First-principles data

When a film, in (112̄0) orientation, of lanthanum chromium arsenide (LaCrAs₂) (thickness: approx. 8 Å, indexing: ordered cell, substitution: Pr for outermost La) is calculated with GGA-PBEsol, the mean distance to the nearest neighbour is 2.588 Å, the height between the outermost atoms is 6.095 Å and the distance from a replaced site to the nearest atom of the rest of the film is 2.883 Å. When a F-for-O substitution in lithium lanthanum iron oxide (LiLa₂FeO₆) (R3̄) (1 of 24 replaced) is calculated with HSE (remark: not the ground state), the theoretical gap between filled and empty levels is 1.818 eV, the net spin moment of the cell is 11 μB and the largest spin moment on one atom is 2.746 μB. We ran BEEF-vdW on SrLaAgSTe₂(010) surface (Cmcm) (t_film = 14.4 Å) and found that its electron affinity is 3.24 eV. We ran r2SCAN+rVV10 on a neutral Ag monovacancy in Au-Ag-In compound AuAg₄In₇ (Amm2) (cell size N_atoms = 24) and found that its density of states within about 0.4 eV of the Fermi level is 0.375 states/eV per atom. We ran GGA-PBEsol on Ga substituting for Ir in L10 VIr (P4/mmm) (25% Ga) and found that its density of states within about 0.4 eV of the Fermi level is 0.929 states/eV per atom. When a Bi-for-Ge substitution in GeSi₄C₄Sn (Cm) (1 of 5 replaced) is calculated with HSE, the substitution energy is 1.95 eV. We ran HSE on VP₂O₇ (P2₁) and found that its theoretical gap between filled and empty levels is 2.789 eV and its largest spin moment on one atom is 0.857 μB. We ran HISS on Bi substituting for Se (next to 1 Ga and 2 In) in In3GaSe2S2 (Cm) (1 in 6) and found that its theoretical widest gap near the Fermi level is 0.715 eV, its theoretical gap between filled and empty levels is 0.671 eV, its net spin moment of the cell is 1 μB and its largest spin moment on one atom is 0.279 μB. We ran DFT-LDA on a (100)-oriented surface of Ti-Ni-Al compound TiNi₂Al₅ (I4/mmm) (t_film = 3.9 Å) and found that its work function is 4.46 eV. We ran PET-OMat-S+D3(BJ) (machine-learned potential) on a neutral As vacancy in As (P-3m1) (36-atom cell, from the pure elements) (remark: doubtful: it relaxed to a cell whose proportions differ from the given one's by over 8%) and found that its defect formation energy is 1.92 eV. We ran r2SCAN+D3(BJ) on a sheet of AgGaP2S6 (C2) (1 layer) and found that its cleavage energy is 0.30 J/m². We ran GGA-PBEsol on the Ir-Ni-Ag compound IrNi₆Ag₅ (Immm) and found that its density is 11.29 g/cm³, its mean distance to the nearest neighbour is 2.577 Å, its lattice constant a is 3.853 Å, its lattice constant b is 7.181 Å, its lattice constant c is 11.52 Å and its mean distance from Ag to its 12 nearest neighbours is 2.671 Å. We ran BLYP on lanthanum rhodium gallium germanide (LaRh₂GaGe) (I4mm) and found that its density of states within about 0.4 eV of the Fermi level is 0.532 states/eV per atom. We ran HSE on In substituting for Cu in beta-CuCNS (R3m) (1 in 8) and found that its mean distance from the doped site to its nearest neighbour is 2.479 Å and its change in volume per atom is 5.295 %. We ran v2-sregTM on ScAuSi (P-6m2) and found that its density of states within about 0.2 eV of the Fermi level is 0.398 states/eV per atom. We ran r2SCAN+SOC on the (10-10) surface of Pd2Sn (P-62m) (6.4 Å film) and found that its density of states within about 0.2 eV of the Fermi level is 0.275 states/eV per atom. When a (100)-oriented surface of rhodium silicide (Rh₂Si) (Pnma) (t_film = 10.7 Å) is calculated with r2SCAN+rVV10, the work function is 4.50 eV. We ran HSE on ordered Ba₀.₂Ca₀.₈Te(110) surface (C2/m) (t_film = 8.6 Å) and found that its electron affinity is 2.72 eV. We ran PBEsol+DMFT on the Ta-Mn-Ga compound TaMn₄Ga (F4̄3m) and found that its largest lasting moment of a d shell in the paramagnet is 0.790 μB and its largest instantaneous moment of a d shell is 2.134 μB. We ran r²SCAN on a neutral Zr monovacancy in zirconium titanium nitride (ZrTi₂N₃) (P3̄m1) (48-atom host supercell, chemical potentials taken from the elemental phases) and found that its defect formation energy is 2.51 eV. When Hf₃PTe₃(010) surface (P2₁/m) (t_film = 5.7 Å) is calculated with vdW-DF-cx, the work function is 4.38 eV. We ran HSE on a Cr-for-W substitution (site 2 of 3) in W₃MoSe₃Te₅ (Cm) (1 of 6 replaced) and found that its theoretical widest gap near the Fermi level is 1.119 eV and its theoretical gap between filled and empty levels is 1.119 eV. We ran rVV10 on a two-dimensional crystal of zirconium rhenium selenide (ZrReSe₄) (C2/m) (1-layer-thick film) and found that its work function is 5.42 eV. When a neutral Ti monovacancy (13-fold site) in titanium tantalum carbide (Ti₃TaC) (C2/m) (cell size N_atoms = 30) is calculated with r²SCAN, the mean outward shift of the defect site's first shell of neighbours is 0.007 Å and the largest shift of a host atom is 0.147 Å.